First-principles data

At the r2SCAN+rVV10 level, MgSr2P2 [Cmc2_1] shows a rms displacement at 298 K (P, a) of 0.084 Å, a rms displacement at 298 K (P, b) of 0.094 Å and a rms displacement at 298 K (P, c) of 0.099 Å.

According to r2SCAN+rVV10, C6H15BrN3NaO3 [P31c] has a rms displacement at 298 K (Na, c) of 0.136 Å, a rms displacement at 298 K (Na, perpendicular to c) of 0.135 Å, a rms displacement at 298 K (C, c) of 0.127 Å, a rms displacement at 298 K (C, perpendicular to c) of 0.121 Å, a rms displacement at 298 K (O, c) of 0.134 Å and a rms displacement at 298 K (O, perpendicular to c) of 0.135 Å.

According to r2SCAN+rVV10, CuAu-ordered Ga2SbAs [P-4m2] has a rms displacement at 298 K (Ga, c) of 0.099 Å, a rms displacement at 298 K (Ga, perpendicular to c) of 0.100 Å, a rms displacement at 298 K (Sb, c) of 0.090 Å, a rms displacement at 298 K (Sb, perpendicular to c) of 0.094 Å, a rms displacement at 298 K (As, c) of 0.092 Å and a rms displacement at 298 K (As, perpendicular to c) of 0.091 Å.

According to r2SCAN+rVV10, AlGaBaSe4 [P4/nbm] has a rms displacement at 298 K (Se, c) of 0.102 Å and a rms displacement at 298 K (Se, perpendicular to c) of 0.114 Å.

At the r2SCAN level, MgIn2F8 [C2/m] shows a rms displacement at 298 K (Mg, a) of 0.077 Å, a rms displacement at 298 K (Mg, b) of 0.088 Å, a rms displacement at 298 K (Mg, c) of 0.081 Å, a rms displacement at 298 K (In, a) of 0.066 Å, a rms displacement at 298 K (In, b) of 0.069 Å and a rms displacement at 298 K (In, c) of 0.097 Å.

According to r2SCAN+U+rVV10, Fe(H2PO4)2·2H2O [P2_1/c] has a rms displacement at 298 K (P, a) of 0.100 Å, a rms displacement at 298 K (P, b) of 0.092 Å, a rms displacement at 298 K (P, c) of 0.083 Å, a rms displacement at 298 K (O, a) of 0.125 Å, a rms displacement at 298 K (O, b) of 0.125 Å and a rms displacement at 298 K (O, c) of 0.116 Å.

According to r2SCAN, ZnCdMg30O32 [P4/mmm] has a rms displacement at 298 K (Mg, c) of 0.064 Å, a rms displacement at 298 K (Mg, perpendicular to c) of 0.064 Å, a rms displacement at 298 K (Cd, c) of 0.058 Å, a rms displacement at 298 K (Cd, perpendicular to c) of 0.058 Å, a rms displacement at 298 K (Zn, c) of 0.069 Å and a rms displacement at 298 K (Zn, perpendicular to c) of 0.066 Å.

At the r2SCAN+U level, CrHfTaO6 [P42nm] shows a rms displacement at 298 K (Cr, c) of 0.051 Å, a rms displacement at 298 K (Cr, perpendicular to c) of 0.056 Å, a rms displacement at 298 K (Hf, c) of 0.054 Å, a rms displacement at 298 K (Hf, perpendicular to c) of 0.065 Å, a rms displacement at 298 K (Ta, c) of 0.052 Å and a rms displacement at 298 K (Ta, perpendicular to c) of 0.059 Å.

According to r2SCAN+U, Mn3Cu2O8 [C2/m] has a rms displacement at 298 K (Cu, a) of 0.068 Å, a rms displacement at 298 K (Cu, b) of 0.066 Å, a rms displacement at 298 K (Cu, c) of 0.080 Å, a rms displacement at 298 K (Mn, a) of 0.064 Å, a rms displacement at 298 K (Mn, b) of 0.053 Å and a rms displacement at 298 K (Mn, c) of 0.055 Å.

According to r2SCAN, Cs2RuO4 [Pnma] has a rms displacement at 298 K (O, a) of 0.182 Å, a rms displacement at 298 K (O, b) of 0.200 Å and a rms displacement at 298 K (O, c) of 0.195 Å.

According to r2SCAN, AlSrGeF [P4/nmm] has a rms displacement at 298 K (Sr, c) of 0.105 Å, a rms displacement at 298 K (Sr, perpendicular to c) of 0.093 Å, a rms displacement at 298 K (Al, c) of 0.109 Å, a rms displacement at 298 K (Al, perpendicular to c) of 0.085 Å, a rms displacement at 298 K (Ge, c) of 0.095 Å and a rms displacement at 298 K (Ge, perpendicular to c) of 0.090 Å.

According to r2SCAN, wurtzite Ge0.5Si0.5 has a rms displacement at 298 K (Ge, c) of 0.076 Å, a rms displacement at 298 K (Ge, perpendicular to c) of 0.079 Å, a rms displacement at 298 K (Si, c) of 0.077 Å and a rms displacement at 298 K (Si, perpendicular to c) of 0.080 Å.

At the r2SCAN level, PdHgP2O7 [C2/c] shows a rms displacement at 298 K (Hg, a) of 0.104 Å, a rms displacement at 298 K (Hg, b) of 0.142 Å, a rms displacement at 298 K (Hg, c) of 0.111 Å, a rms displacement at 298 K (Pd, a) of 0.089 Å, a rms displacement at 298 K (Pd, b) of 0.108 Å and a rms displacement at 298 K (Pd, c) of 0.095 Å.

According to r2SCAN, GaSrPO [P6_3mc] has a rms displacement at 298 K (O, c) of 0.086 Å and a rms displacement at 298 K (O, perpendicular to c) of 0.097 Å.

According to r2SCAN, CsK2HoP2O8 [P-3m1] has a rms displacement at 298 K (P, c) of 0.085 Å, a rms displacement at 298 K (P, perpendicular to c) of 0.072 Å, a rms displacement at 298 K (O, c) of 0.140 Å and a rms displacement at 298 K (O, perpendicular to c) of 0.127 Å.

According to r2SCAN+U, NiGeO3 [R-3] has a rms displacement at 298 K (Ni, c) of 0.063 Å, a rms displacement at 298 K (Ni, perpendicular to c) of 0.060 Å, a rms displacement at 298 K (Ge, c) of 0.058 Å, a rms displacement at 298 K (Ge, perpendicular to c) of 0.051 Å, a rms displacement at 298 K (O, c) of 0.067 Å and a rms displacement at 298 K (O, perpendicular to c) of 0.062 Å.

At the r2SCAN+U level, MoV2F8 [C2/m] shows a rms displacement at 298 K (F, a) of 0.115 Å, a rms displacement at 298 K (F, b) of 0.112 Å and a rms displacement at 298 K (F, c) of 0.114 Å.

According to r2SCAN+U, W3O8 [Pbam] has a rms displacement at 298 K (W, a) of 0.054 Å, a rms displacement at 298 K (W, b) of 0.061 Å, a rms displacement at 298 K (W, c) of 0.051 Å, a rms displacement at 298 K (O, a) of 0.078 Å, a rms displacement at 298 K (O, b) of 0.084 Å and a rms displacement at 298 K (O, c) of 0.079 Å.

At the r2SCAN level, HfZnCa2S5 [Cmc2_1] shows a rms displacement at 298 K (Ca, a) of 0.095 Å, a rms displacement at 298 K (Ca, b) of 0.113 Å, a rms displacement at 298 K (Ca, c) of 0.136 Å, a rms displacement at 298 K (Zn, a) of 0.103 Å, a rms displacement at 298 K (Zn, b) of 0.133 Å and a rms displacement at 298 K (Zn, c) of 0.115 Å.

According to r2SCAN, IrSiTe [P2_1/c] has a rms displacement at 298 K (Te, a) of 0.060 Å, a rms displacement at 298 K (Te, b) of 0.058 Å and a rms displacement at 298 K (Te, c) of 0.060 Å.

According to r2SCAN, tetragonal scheelite BiVO4 [I41/a] has a rms displacement at 298 K (Bi, c) of 0.111 Å, a rms displacement at 298 K (Bi, perpendicular to c) of 0.096 Å, a rms displacement at 298 K (V, c) of 0.082 Å, a rms displacement at 298 K (V, perpendicular to c) of 0.066 Å, a rms displacement at 298 K (O, c) of 0.100 Å and a rms displacement at 298 K (O, perpendicular to c) of 0.099 Å.

According to r2SCAN+rVV10, SnK4Te2Se2 [Pnma] has a rms displacement at 298 K (Te, a) of 0.182 Å, a rms displacement at 298 K (Te, b) of 0.152 Å, a rms displacement at 298 K (Te, c) of 0.164 Å, a rms displacement at 298 K (Se, a) of 0.161 Å, a rms displacement at 298 K (Se, b) of 0.134 Å and a rms displacement at 298 K (Se, c) of 0.158 Å.

At the r2SCAN level, CaScB2O6 [R-3] shows a rms displacement at 298 K (Ca, c) of 0.093 Å, a rms displacement at 298 K (Ca, perpendicular to c) of 0.103 Å, a rms displacement at 298 K (Sc, c) of 0.109 Å, a rms displacement at 298 K (Sc, perpendicular to c) of 0.089 Å, a rms displacement at 298 K (B, c) of 0.094 Å and a rms displacement at 298 K (B, perpendicular to c) of 0.089 Å.

According to r2SCAN+U, CaMgCoF6 [P-31c] has a rms displacement at 298 K (Ca, c) of 0.080 Å, a rms displacement at 298 K (Ca, perpendicular to c) of 0.090 Å, a rms displacement at 298 K (Mg, c) of 0.099 Å, a rms displacement at 298 K (Mg, perpendicular to c) of 0.082 Å, a rms displacement at 298 K (Co, c) of 0.103 Å and a rms displacement at 298 K (Co, perpendicular to c) of 0.079 Å.

At the r2SCAN+rVV10 level, RbI3 [Pnma] shows a rms displacement at 298 K (Rb, a) of 0.203 Å, a rms displacement at 298 K (Rb, b) of 0.199 Å, a rms displacement at 298 K (Rb, c) of 0.223 Å, a rms displacement at 298 K (I, a) of 0.182 Å, a rms displacement at 298 K (I, b) of 0.188 Å and a rms displacement at 298 K (I, c) of 0.188 Å.

According to r2SCAN+rVV10, Tl3KRb2Cl6 [C2/m] has a rms displacement at 298 K (Tl, a) of 0.178 Å, a rms displacement at 298 K (Tl, b) of 0.177 Å, a rms displacement at 298 K (Tl, c) of 0.175 Å, a rms displacement at 298 K (Cl, a) of 0.183 Å, a rms displacement at 298 K (Cl, b) of 0.175 Å and a rms displacement at 298 K (Cl, c) of 0.175 Å.

At the r2SCAN level, SrB2O4 [P2_1/c] shows a rms displacement at 298 K (Sr, a) of 0.074 Å, a rms displacement at 298 K (Sr, b) of 0.081 Å, a rms displacement at 298 K (Sr, c) of 0.076 Å, a rms displacement at 298 K (B, a) of 0.070 Å, a rms displacement at 298 K (B, b) of 0.063 Å and a rms displacement at 298 K (B, c) of 0.063 Å.

According to r2SCAN, Ir2ZrK3O9 [P6_3/mmc] has a rms displacement at 298 K (O, c) of 0.090 Å and a rms displacement at 298 K (O, perpendicular to c) of 0.089 Å.

At the r2SCAN+rVV10 level, SnK2Se3 [P-1] shows a rms displacement at 298 K (Se, a) of 0.165 Å, a rms displacement at 298 K (Se, b) of 0.164 Å and a rms displacement at 298 K (Se, c) of 0.164 Å.

According to r2SCAN, WHoB4 [Pbam] has a rms displacement at 298 K (Ho, a) of 0.052 Å, a rms displacement at 298 K (Ho, b) of 0.052 Å, a rms displacement at 298 K (Ho, c) of 0.050 Å, a rms displacement at 298 K (W, a) of 0.041 Å, a rms displacement at 298 K (W, b) of 0.041 Å and a rms displacement at 298 K (W, c) of 0.041 Å.

At the r2SCAN+U level, VZr2Ba3O9 [C2/m] shows a rms displacement at 298 K (Ba, a) of 0.077 Å, a rms displacement at 298 K (Ba, b) of 0.076 Å, a rms displacement at 298 K (Ba, c) of 0.077 Å, a rms displacement at 298 K (Zr, a) of 0.057 Å, a rms displacement at 298 K (Zr, b) of 0.055 Å and a rms displacement at 298 K (Zr, c) of 0.055 Å.

According to r2SCAN, BaMgS2O8 [R-3] has a rms displacement at 298 K (O, c) of 0.109 Å and a rms displacement at 298 K (O, perpendicular to c) of 0.097 Å.